trigonal ordered Hf0.5Zr0.5STe [P3m1] was studied in rVV10, where its elastic constant C33 equals 35.44 GPa, its elastic constant C44 equals 5.98 GPa and its Poisson's ratio (Hill average) equals 0.290.
Within r²SCAN, cubic LaNiBi [F-43m] is found to have a volume of 25.1 Å³/atom.